{"formula": "a shorted capacitor of tetragonal (P4mm) BaTiO3 (001) between Pt(001) electrodes", "case": "17 cation planes thick, ending in BaO, at -3% biaxial strain, fcc Pt strained to fit the film, abrupt single-domain model, planes counted from the interface that the polarization points away from", "xc": "r²SCAN+rVV10", "remark": "not checked against measurements", "cation ⟨q_Bader⟩ in cation layer 13 [e]": 1.56, "cation ⟨q_Bader⟩ in cation layer 14 [e]": 2.27, "cation ⟨q_Bader⟩ in cation layer 15 [e]": 1.56, "cation ⟨q_Bader⟩ in cation layer 16 [e]": 2.26, "cation ⟨q_Bader⟩ in cation layer 17 [e]": 1.53}
{"formula": "β-N4Si3", "sg": "#176", "case": "boron-for-silicon substitution adjacent to antisite silicon on the nitrogen sublattice, N site, CN = 3 (Si), d_avg = 1.73 Å, M = 0 μB (q = +2), 1 μB (q = +1)", "xc": "r2SCAN", "remark": "from an extrapolated curve; such barriers missed their lab check, and real ones can be far lower", "classical activation energy for electron capture at charge +2, from the CC diagram [eV]": 2.05}
{"formula": "amorphous La2Si2O7", "case": "reaction La-O + HBr → La-Br + H-O of one molecule with one La-O bond, at one 2.52 Å bond picked as typical, with the attacked La bonded to 8 O, and the leaving O to 1 Si and 3 La at angles of 96°, 113° and 125° to the bond", "xc": "rev-vdW-DF2 on r²SCAN+rVV10 geometries", "remark": "the same calculation in r2SCAN+rVV10 missed its lab check on reaction energies; a learned potential made the glass; other bonds change too; the search is unsure in glasses with a metal; the molecule falls apart with no barrier; the attacked bond doesn't fully break", "net reaction energy E_rxn (reference: molecule in vacuum and empty glass matrix, negative values favorable) [eV]": 0.82}
{"formula": "formation of H2O and Ge(OOH)(SiH3)3 from H2O2 and Ge(OH)(SiH3)3 in aqueous solution", "case": "1 M undissociated species in pure water, implicit solvent only", "xc": "DLPNO-CCSD(T)/CBS//B3LYP-D4 plus ωB97M-V/SMD solvation", "remark": "checked against only a few measurements", "change in Gibbs energy on reaction at 25 °C [kJ/mol]": 1.0}